First-principles data

Within r2SCAN+rVV10, the (0 0 1) surface of germanium disulfide (P4₂/nmc) (S-terminated, with Ge beneath, from the bulk band edges) is found to have an electron affinity χ of 4.5 eV.

The (1 0 0) surface of In₂GaAs₃ (I4̄m2) (In₂GaAs₃-terminated, with In₂GaAs₃ beneath, from the bulk band edges) was studied in HSE06, where its electron affinity χ equals 4.6 eV.

The (1 0 1) surface of Ba₃Ti₂S₇ (I4/mmm) (terminated by half a plane of Ba, with S beneath, from the bulk band edges) was studied in r²SCAN, where its electron affinity χ equals 4.2 eV.

The (1 1 1̄) surface of AgPdZr₂F₁₁ (C2/m) (F-terminated, with AgF and F beneath, from the bulk band edges) was studied in r²SCAN, where its electron affinity χ equals 4.8 eV.

The (0 0 1) surface of Ca₂V₂O₇(O₂) (C2/c) (O-terminated, with O beneath, from the bulk band edges) was studied in r²SCAN, where its electron affinity χ equals 5.0 eV.

The (1 1 0) surface of CuAlTeSe (Cc) (Te-terminated, with Al beneath, from the bulk band edges) was studied in r²SCAN, where its electron affinity χ equals 3.7 eV.

Within HSE06, the (001) surface of SrMgSi (Pnma) (ending in Sr over Si, from the bulk band edges) is found to have an electron affinity χ of 1.8 eV.

Within r²SCAN, the (110) surface of Ca2BiO2(AsO4) (Cmc21) (ending in O over CaO, from the bulk band edges) is found to have an electron affinity χ of 1.8 eV.

The (2 1 0) surface of Ga₃AlSb₄ (P4̄3m) (terminated by Al (out of GaAl), with half a plane of Sb, half a plane of Ga and 2 Sb beneath, from the bulk band edges) was studied in HSE06, where its electron affinity χ equals 3.6 eV.

Within r²SCAN, the (1 0 1̄) surface of Mg₅CrS₆ (C2/m) (S-terminated, with Mg₅CrS₄ beneath, from the bulk band edges) is found to have an electron affinity χ of 3.0 eV.

Within r²SCAN, the (1 0 2̄) surface of δ-yttrium sulfide (S-terminated, with S and 2 S beneath, from the bulk band edges) is found to have an electron affinity χ of 4.6 eV.

The (0001) surface of Rb₂Mo₃O₉(SeO₃) (P6₃) (Se-terminated, with RbO₃ beneath, from the bulk band edges) was studied in HSE06, where its electron affinity χ equals 2.9 eV.

The (0 1 1) surface of AgNb₃O₈ (Ibam) (O-terminated, with O and 2 O beneath, from the bulk band edges) was studied in r²SCAN, where its electron affinity χ equals 5.2 eV.

The (1 0 0) surface of distrontium cerate (Pbam) (O-terminated, with O and Sr beneath, from the bulk band edges) was studied in HSE06, where its electron affinity χ equals 2.0 eV.

Within HSE06, the (0 0 1) surface of Ba₂ZnS₃ (Pnma) (Ba-terminated, with S beneath, from the bulk band edges) is found to have an electron affinity χ of 1.6 eV.

The (0 1 0) surface of MgZnO₂ (Pmc2₁) (ZnO-terminated, with MgO beneath, from the bulk band edges) was studied in r²SCAN, where its electron affinity χ equals 4.0 eV.